Calculations on a two-dimensional structure of ZrTiS6 with LAK (remark: doubtful) yield an ionisation energy of 6.19 eV.
With vdW-DF-C09, we obtain for a two-dimensional structure of VWMoS6 (on the lattice of NbWMoS6) a vacuum work function of 5.88 eV.
As measured, BaSi2O5 (Pnma) has a formation enthalpy of -609 kcal/mol, or -3.301 eV/atom (298 K). Calculations on BaSi2O5 (C2/m) with SevenNet-0+D3(BJ) (machine-learned potential) yield a formation energy from the elements of -2.79 eV per atom.
Calculations on Mg2Pt (No. 180) with WC yield a DOS near EF (about ±0.4 eV) of 0.336 states/eV per atom.
With DFT (LDA), we obtain for Ni2OSBr2 (Pmm2) (at 4.5 GPa) a net magnetization of 0.05 μB/atom.
Experiment gives GaAgTe2 (I-42d) a formation enthalpy of -140.2 kJ/mol. Calculations on GaAgTe2 (No. 113) with LAK (remark: doubtful: it includes the strain energy of another functional's geometry) yield a formation energy from the elements of -0.04 eV per atom.
With DFT-PBE, we obtain for fcc iridium (No. 225) (at 8 GPa) a DOS near EF (about ±0.2 eV) of 0.906 states/eV per atom and an avg. Fermi velocity vF of 7.978 10⁵ m/s.
Calculations on NaHZnSiO4 (No. 19) (+2.25% biaxial strain in the (100) plane, other dimensions held) with PET-OMAD-S (machine-learned potential) yield an E(ε) − E(0) of 6.043 meV atom⁻¹ and a half-trace of the in-plane stress tensor (compression negative) of 3.550 GPa.
Calculations on Rb2KNbO8 (No. 121) with MACE-MPA-0 (machine-learned potential) yield a compression modulus of 37 GPa.
Calculations on SiSn (P3m1) with WC yield a DOS near EF (about ±0.2 eV) of 0.183 states/eV per atom.
When K2SnBr6 (phase not stated) is measured, the formation enthalpy is -1218 kJ/mol (298 K). With DFT-PBEsol, we obtain for cubic potassium hexabromostannate(IV) a formation energy from the elements of -1.34 eV per atom.
With DFT-PBEsol, we obtain for SnGe5S6 (No. 6) a formation energy from the elements of -0.31 eV per atom.